First-principles data

CsClF2 (C2/m) | DFT-HSE06 | formation energy: -1.7 eV per atom
NbW$_{3}$Te$_{8}$, atomically thin sheet | DFT-PBEsol | formation energy: -0.2 eV per atom
Zr$_{4}$Ta$_{2}$NiGe$_{2}$ (Amm2, orthorhombic) | DFT-r2SCAN | formation energy: -0.4 eV per atom
Al$_{4}$Si$_{2}$SeS (I$\bar{4}$, tetragonal) | MACE-MPA-0 (machine-learned potential) | formation energy: -0.3 eV per atom
Sr6GeO8 (Fm-3m) | DFT-PBEsol | formation energy: -2.6 eV per atom
LuScMn$_{2}$Fe$_{2}$C$_{4}$ (C2, monoclinic) | DFT-HSE06 | formation energy: 0.3 eV per atom
Hf$_{3}$TiNi$_{4}$Ga$_{2}$Bi$_{2}$ (C2, monoclinic) | DFT-HSE06 | formation energy: -0.6 eV per atom
Mg$_{4}$La$_{2}$PdPt (Amm2, orthorhombic) | DFT-PBEsol | formation energy: -0.6 eV per atom
Ce$_{4}$TeSe$_{3}$F$_{4}$ (I4mm, tetragonal) | SevenNet-0 (machine-learned potential) | formation energy: -2.7 eV per atom
Hg$_{2}$Zn$_{3}$CdS$_{2}$Se$_{4}$ (P1, triclinic) | DFT-r2SCAN | formation energy: -0.6 eV per atom
GdSn$_{2}$ (Cmcm, orthorhombic) | DFT-r2SCAN | formation energy: -0.6 eV per atom
AgGaOS (P2$_{1}$/c, monoclinic) | vdW-DF2 (remark: doubtful: it includes the strain energy of another functional's geometry) | formation energy: -0.9 eV per atom